DFT results

Crystal; Case; Method; Remark; Energy of adsorption, negative when adsorption is favorable [eV]
NH3 on α-cristobalite SiO2 (101) with 4.9 Si-H groups per square nanometre; undissociated, 0.61 molecules/nm²; rev-vdW-DF2//r2SCAN+rVV10; not checked against measurements; -0.19